Computed values

According to GFN1-xTB (tight binding), TaSi5C6 (P3m1) has a V/N of 11.7 Å³ per atom.

According to GGA-PBEsol, Ga2Al3Sb5 (Imm2) has a formation enthalpy of -0.11 eV atom⁻¹.

At the LDA level, L12 PtPd3 (Pm-3m, no. 221) shows an electronic DOS in a window of about ±0.2 eV centered on the Fermi energy of 1.862 states/eV per atom and a mean Fermi velocity ⟨vF⟩ of 2.924 10⁵ m/s.

At the optB88-vdW level, Cu2Al (I4/mmm, no. 139) (at the lattice parameters of Au2Al) shows a frequency of the lowest Γ-point optical mode (negative values denote imaginary frequencies) of 80.86 cm^-1.